Simulation summary

ScInN2 (space group R-3m) by RPBE → calculated lowest direct bandgap 1.454 eV